Simulation summary

Task: estimate the r²SCAN result for Ti3TaMg2C2 (P3m1).
Answer: density ρ 5.331 g cm⁻³, nearest-neighbor distance averaged over all atoms 2.365 Å, a 3.099 Å, c-axis length 14.87 Å and mean distance between the magnesium site and the 12 closest atoms 3.116 Å